DFT results

compound, symmetry, case, functional, result
Na₆SiO, P-6m2, -, DFT-PBEsol, calculated bandgap energy 0.00 eV
Na₂EuCP₂, P2₁/c, -, PBE+U, net magnetization 0.00 μ_B/atom
V₆OsGe, Pm-3, uniaxial strain ε = -1.5% along [110], DFT-PBE, volume 13.5 Å^3/atom
SrMgS₂, P4/mmm, -, DFT (r2SCAN), hole effective mass (harmonic mean over directions) 0.491 m_0